{"formula": "Co₂IrPt₂", "sg": "R3̄m", "xc": "r2SCAN", "incompressibility [GPa]": 250}
{"formula": "GaNaS₄Y₄", "sg": "I4/m", "case": "(001) face", "xc": "PBEsol", "E_surf [J/m²]": 0.6}
{"formula": "AlGeNdO₆Sr", "sg": "C2/c", "case": "(101) face", "xc": "r2SCAN", "E_surf [J/m²]": 1.5}
{"formula": "B₂C₂Tb", "sg": "P4/mbm", "xc": "r2SCAN", "D_calc [g/cm³]": 6.63, "ΔE vs. competing phases [meV per atom]": -58, "electronic DOS g(E_F) [per eV per atom]": 0.18}